DFT results

## Ti3MgLa2Ra2O12 [R-3m, #166]
DFT-r2SCAN results
calculated lowest direct bandgap: 2.84 eV
calculated Eg^SOC: 2.71 eV

## TiVW2 [F-43m]
DFT-r2SCAN results
3d orbital population per Ti atom (occupied states): 2.9
band center ε_3d − EF of occupied Ti states: -1.67 eV
3d orbital population per V atom (occupied states): 3.9
band center ε_3d − EF of occupied V states: -1.59 eV
5d orbital population per W atom (occupied states): 5.1
band center ε_5d − EF of occupied W states: -2.29 eV